crystal & symmetry & functional & remark & atomic volume [Å³ per atom] \\
\hline
ordered Ni2Ge0.5Si0.5 & P-6m2 & DFT-PBEsol & - & 11 \\
FeAu3 & Pm-3m & EAM (force field) & not the ground state & 16 \\